DFT results

AlCuMg6 in Amm2; PET-OMAD-S (machine-learned potential); E_form: 0.04 eV atom⁻¹
Zr2Mg3 in R-3m; r2SCAN; E_form: 0.03 eV atom⁻¹
Mo2RhCu in Pmmm; PET-OMAD-S (machine-learned potential) (remark: without LO-TO splitting); ω_max(Γ): 236 cm^-1
Pd6MgSr in P4/mmm; PET-MAD-S 1.6 (machine-learned potential); mean atomic volume: 16.9 Å3/atom
Ga2ZnS4 in P-42m; PBEsol; calculated minimum direct band gap: 1.967 eV
NbCu3Se3Te in R3m; PBEsol; E_form: -0.43 eV atom⁻¹
InScAl3N5 in R3m, +2.4% uniaxial strain along [0001]; r2SCAN; E(ε) − E(0): 7.380 meV atom⁻¹; uniaxial stress (+ tensile, − compressive): 8.094 GPa
YZr2N3 in I4/mmm, -0.5% biaxial strain in the (001) plane; r2SCAN; lowest zone-centre optic mode frequency (negative when imaginary): 177.3 cm^-1